First-principles data

| Formula | Symmetry | Functional | Density [g/cm³] | Energy above competing phases [meV/atom] | Cohesive energy [eV/atom] |
|---|---|---|---|---|---|
| K$_{2}$SnSiH$_{6}$ | Pm | r2SCAN+rVV10 | 2.27 | 85 | 2.57 |